With DFT (r2SCAN), we obtain for the MoYRa₂O₆(110) surface (Fm3̄m) (11.9 Å slab) a vacuum work function of 2.9 eV.
With DFT-PBEsol, we obtain for the Zr₂HfN(010) surface (Immm) (6.6 Å slab) a vacuum work function of 3.5 eV.
Calculations on the (100) surface of Ti5Si (Cmmm) (3.9 Å film) with vdW-DF-cx yield a vacuum work function of 3.2 eV.
Calculations on the In₄PtSr(110) surface (Cmcm) (4.4 Å slab) with hybrid DFT (HSE06) yield a vacuum work function of 3.7 eV.